Computed values

crystal; case; method; remark; result
amorphous InGaZnO4 of low density (5.24 g/cm³); "O atom (bonded to 1 In, 1 Ga and 2 Zn; 3.43 Å from the defect) at an O vacancy holding one H (charge -1; as H on metal; the missing O was bonded to 1 Ga and 2 Zn; nearest metals Zn at 1.3 Å, Zn at 1.6 Å, Ga at 1.7 Å, In at 3.1 Å and Zn at 3.5 Å)"; LAK on r2SCAN geometries; "such values missed their lab check; a learned potential made the glass; metals trap two of the electrons, and in HSE06 such forms are almost never as stable as charge +1"; quadrupole coupling C_Q of ¹⁷O 2.37 MHz
In2O3 in the amorphous phase; "O atom (bonded to 4 In; 2.72 Å from the defect) at interstitial H (charge -1; as H on metal; nearest metals In at 1.9 Å, In at 2.0 Å, In at 2.9 Å, In at 3.0 Å and In at 3.2 Å)"; LAK on r2SCAN geometries; "such values missed their lab check; a learned potential made the glass; usually not the lowest form at this charge; the sign means little, as η is near 1"; quadrupole coupling C_Q of ¹⁷O -0.49 MHz
amorphous InZnO_x (In/Zn = 1/3); "O atom (bonded to 1 In and 3 Zn; 2.80 Å from the defect) at interstitial H (charge +1; as a hydroxyl; nearest metals Zn at 2.3 Å, Zn at 2.4 Å, Zn at 2.5 Å, Zn at 2.6 Å and Zn at 2.7 Å)"; HSE06 on r2SCAN geometries; "such values missed their lab check; a learned potential made the glass; the sign means little, as η is near 1"; quadrupole coupling C_Q of ¹⁷O 0.97 MHz
amorphous multicomponent oxide with In, Ga and Zn cations in a mole ratio of 2:1:3; "O atom (bonded to 3 In and 1 Zn; 2.83 Å from the defect) at an O vacancy (charge +2; the missing O was bonded to 2 In and 2 Zn; nearest metals Zn at 2.5 Å, Zn at 2.5 Å, In at 2.5 Å, In at 3.0 Å and Zn at 3.1 Å)"; LAK on r2SCAN geometries; "such values missed their lab check; a learned potential made the glass"; quadrupole coupling C_Q of ¹⁷O -2.65 MHz
amorphous In-Ga-Zn oxide (In:Ga:Zn = 2:2:1); O atom (bonded to 3 In and 1 Zn at 1.91 to 2.25 Å), defect-free, quenched sample 1; r²SCAN; "such values missed their lab check; a learned potential made the glass"; "quadrupole coupling C_Q of ¹⁷O -2.76 MHz; field-gradient asymmetry η 0.59"
amorphous In-Ga-Zn oxide (In:Ga:Zn = 1:3:2); "O atom (bonded to 1 In and 2 Ga; 3.41 Å from the defect) at an O vacancy holding one H (charge +1; as H on metal; the missing O was bonded to 2 In, 1 Ga and 1 Zn; nearest metals Ga at 1.7 Å, In at 2.1 Å, In at 2.6 Å, Zn at 2.6 Å and Ga at 3.7 Å)"; LAK on r2SCAN geometries; "such values missed their lab check; a learned potential made the glass"; quadrupole coupling C_Q of ¹⁷O 4.58 MHz
amorphous In-Ga-Zn oxide (In:Ga:Zn = 3:1:2); "O atom (bonded to 1 In and 2 Ga; 2.79 Å from the defect) at an O vacancy holding one H (charge +1; as H on metal; the missing O was bonded to 2 In, 1 Ga and 1 Zn; nearest metals In at 2.0 Å, In at 2.2 Å, Ga at 2.3 Å, Zn at 2.9 Å and Ga at 3.3 Å)"; LAK on r2SCAN geometries; "such values missed their lab check; a learned potential made the glass"; quadrupole coupling C_Q of ¹⁷O 5.03 MHz
amorphous multicomponent oxide with In, Ga and Zn cations in a mole ratio of 1:4:1; "O atom (bonded to 1 In, 1 Ga and 1 Zn; 2.39 Å from the defect) at an O vacancy (charge +2; the missing O was bonded to 2 In and 1 Ga; nearest metals Ga at 2.2 Å, In at 2.5 Å, In at 2.6 Å, Ga at 3.1 Å and In at 3.4 Å)"; HSE06 on r2SCAN geometries; "such values missed their lab check; a learned potential made the glass"; quadrupole coupling C_Q of ¹⁷O 5.39 MHz